## a-SiO2 (4.1 OH/nm²), band of the rock of CH2 bonded to C and N (mixed with the rock of CH3 bonded to C; the lower in wavenumber of 2 such; 2 modes per cell) at the reacting site before the step O-H* + (O)2Hf(NEtMe)2* → (O)3Hf(NEtMe)* + HNEtMe (earlier: Hf(NEtMe)4 binds at O-H and loses NEtMe as HNEtMe, then the grafted group loses NEtMe as HNEtMe to another O-H), 1.5 nm² supercell
PBEsol results
remark: not checked against measurements; one small patch, and a learned potential made the glass
surface-normal component of the infrared intensity per cell: 0.1 km/mol